Simulation summary

Crystal; Space group; System; Functional; Remark; Result
amorphous InGaO_x (In/Ga = 1/1); -; "O atom (bonded to 1 In and 2 Ga; 2.90 Å from the defect) at an O vacancy with one H 3.4 Å away (charge -1; as H on metal; the missing O was bonded to 3 In and 1 Ga; the metals nearest to the vacant site are In at 1.5 Å, In at 2.0 Å, Ga at 2.2 Å, In at 3.3 Å and Ga at 3.6 Å)"; r2SCAN meta-GGA; "not checked against measurements; a learned potential made the glass; metals trap two of the electrons, and in HSE06 such forms are almost never as stable as charge +1; without the cell's charged background, about 0.2 eV higher per unit of positive charge; with the core hole its sign may differ"; "O 1s binding energy shift in the initial-state approximation, relative to the O mean in the pristine film 0.29 eV; O 1s BE shift (initial state only, same atom, defective minus pristine) 0.00 eV"
Si0.5Ge0.5(100)-(2×1), with one Cl on each dimer atom; -; "etch step (*Si)GeCl3 + *Si-Cl → *Si-*Si + GeCl4(g), where the two that stay were already bonded before the step (GeCl4 leaving, with a neighbour's Cl; once the site has reacted with 2 HCl), at the Ge that starts bonded to Cl at 2.15, Cl at 2.15, Cl at 2.15 and Si at 2.43 Å, whose 2.43 Å bond breaks, 1.22 nm² cell"; transition-state theory on HSE06-D3(BJ)//r2SCAN+rVV10 with a ωB97M-V cluster correction; "r2SCAN+rVV10 missed its lab check on barriers; includes the strain of a crowded layer; one random arrangement of the alloy"; "log10 of the first-order rate constant (s⁻¹) for crossing the reaction barrier at 25 °C -22.3; log10 of the first-order rate constant (s⁻¹) for crossing the reaction barrier at 250 °C -6.7; log10 of the first-order rate constant (s⁻¹) for crossing the reaction barrier at 600 °C 1.7"
HfZrO4; Pc; La on Zr's site next to Ta on Hf's site, polar orthorhombic phase, Hf and Zr in alternate (001) planes, charge -1, spin 1/2, about C1 symmetry, nucleus: Hf with 7 O at 2.05 to 2.26 Å, 3.83 Å from the atom with the most spin; DD-PBE0 on HSE06 geometries; -; local spin population from Voronoi analysis 0.004 electrons
amorphous In-Ga-Zn oxide (In:Ga:Zn = 1:1:2); -; "O atom (bonded to 2 In and 2 Zn; 2.61 Å from the defect) at an O vacancy holding one H (charge +1; as H on metal; the missing O was bonded to 1 In and 2 Zn; nearest metals Zn at 1.9 Å, Zn at 1.9 Å, In at 2.8 Å, Ga at 3.2 Å and Ga at 3.4 Å)"; HSE06 on r2SCAN geometries; "such values missed their lab check; a learned potential made the glass"; electric quadrupole coupling constant C_Q of the O-17 nucleus 2.25 MHz
Al2La; Fd-3m; antisite disorder, S_LRO = 0.76, versus 1 for the ordered crystal and 0 for random site occupancy; r2SCAN on PBEsol geometries; "from only two cells; the lattice partly rebuilt itself on relaxing"; "N(EF) 0.55 states/(eV atom); total energy per atom referenced to the perfect lattice 0.159 eV atom⁻¹"
gas-phase proton-transfer reaction Zr(CH3O)3Cl + CH3OH → Zr(CH3O)4 + HCl; -; -; PBE0-D3(BJ) on a saddle from the learned potential OrbMol-v2; "not checked against measurements; DFT didn't confirm this saddle"; relative electronic energy ΔE of the singlet TS (separated reactants as zero) 18.4 kJ mol⁻¹
polar orthorhombic (Pca21) HfO2 with Sr on 6.25% of the cation sites and compensating vacancies on 3.12% of the O sites; -; (001) film at +2% biaxial strain, one quasi-random Hf30Sr2O62 cell, uniform polarization reversal with oxygen crossing the cation planes, through Pbcm; r2SCAN+rVV10; not checked against measurements; "energy barrier to polarisation reversal, ΔEb 147.1 meV per formula unit; energy of the switched state relative to the initial state, with the dopant sites unchanged 0.0 meV per formula unit; ½ΔP on switching, c-axis component 66.2 μC cm⁻²"
W_3 cluster on Si(100)-(2×1) with Cl on both dimer atoms, one apiece; -; lowest-energy configuration found, surface reaction allowed; r2SCAN+rVV10; "this method missed its lab check; it reacts with the surface, and a lower structure may well be missing"; "formation energy per atom with respect to bulk metal 2.08 eV; average binding energy per atom of the supported cluster, free-atom reference (positive = bound) 6.27 eV"
hydroxylated monoclinic HfO2(-111), with 2.3 terminal OH and 2.3 bridging OH per nm², then modified (OH replaced by F: 3.1 per nm²); -; recoil ejection of HfF from the surface, kick along the outward normal to the group HfF as a whole with ligands that it shared with its neighbours, which has 6 Hf-O and 1 F-Hf bonds to the surface and whose Hf lies 2.01 Å below the highest atom, 1.31 nm² cell at 0 K, one trajectory after a recoil of 20.18 eV, the departing fragment being the kicked atoms with any ligands that hung on them, less any that have broken away; r2SCAN molecular dynamics; may be off, as the trajectory didn't conserve energy well; "departing fragment's kinetic energy normal to the surface at 135.95 fs 1.66 eV; departing fragment's kinetic energy normal to the surface at 177.26 fs 1.24 eV; departing fragment's kinetic energy normal to the surface at 242.12 fs 0.89 eV; departing fragment's kinetic energy normal to the surface at 305.22 fs 0.63 eV; departing fragment's kinetic energy normal to the surface at 385.5 fs 0.42 eV"
bare Mo(110) surface; -; ordered monolayer of the sulfonic acid C10H5F17O3S (R-SO3H → RSO3* + ½ H2, R = 1H,1H,2H,2H-perfluorodecyl); rev-vdW-DF2; this kind of calculation missed its lab check; surface coverage that minimizes the energy per molecule (out of 2.38, 2.86 and 3.58) 3.58 molecules/nm²
gaseous CFCl2I; -; name: dichlorofluoroiodomethane; G0W0@ωB97X-D3(BJ)//ωB97X-D3(BJ); not checked against measurements; "ionisation energy of occupied level 9, counted from the highest, degenerate levels grouped 21.2 eV; ionisation energy of occupied level 10, counted from the highest, degenerate levels grouped 23.0 eV; ionisation energy of occupied level 11, counted from the highest, degenerate levels grouped 26.1 eV; ionisation energy of occupied level 12, counted from the highest, degenerate levels grouped 28.3 eV; ionisation energy of occupied level 13, counted from the highest, degenerate levels grouped 39.2 eV"
an O vacancy with added N near the interface of amorphous SiO2 on amorphous InGaZnO4; -; 6.3 Å into the amorphous InGaZnO4 from interface 2; r2SCAN meta-GGA; "one site in one model; an unsure charge correction; a lower structure may be missing; includes a wider rearrangement of the stack; not checked against measurements"; Eb(N) at constant q = +2 (vs. free N atom, Eb > 0 means bound) 2.29 eV